Calculated properties

[DFT (PBEsol)] LiCuBi2S6 (#146), -1.2% biaxial strain in the (0001) plane: strain normal to the (0001) plane = 1.483 %
[DFT (PBEsol)] RhPt (#166), +1.6% biaxial strain in the (0001) plane: strain normal to the (0001) plane = -1.253 %
[DFT (PBEsol)] SnGe9Si2 (#156), -2.4% biaxial strain in the (0001) plane: strain normal to the (0001) plane = 1.400 %
[DFT (PBE)] CoCu2Al2 (#160), -1% biaxial strain in the (0001) plane: strain normal to the (0001) plane = 0.678 %
[r2SCAN meta-GGA] ordered Ga0.5Al0.5As (#156), +1.2% biaxial strain in the (0001) plane: strain normal to the (0001) plane = -0.444 %
[DFT (PBEsol)] ordered Ge0.9Si0.1 (#160), -2.4% biaxial strain in the (0001) plane: strain normal to the (0001) plane = 0.939 %
[r2SCAN+D3(BJ)] ordered W0.25Mo0.75SSe (#156), -2% biaxial strain in the (0001) plane: strain normal to the (0001) plane = 0.834 %
[DFT (PBEsol)] TiTa8AlC6 (P-6m2), +2.4% biaxial strain in the (0001) plane: strain normal to the (0001) plane = -1.614 %
[DFT (PBEsol)] Ga3P2As (P3m1), +0.8% biaxial strain in the (0001) plane: strain normal to the (0001) plane = -0.367 %
[PBE+D3(BJ)] PbBi6Te10 (#166), -0.75% biaxial strain in the (0001) plane: strain normal to the (0001) plane = 0.835 %
[DFT (PBE)] NaAgClBr (#160), +1% biaxial strain in the (0001) plane: strain normal to the (0001) plane = -1.145 %
[DFT (PBEsol)] CdMnSSe (#160), +1% biaxial strain in the (0001) plane: strain normal to the (0001) plane = -0.958 %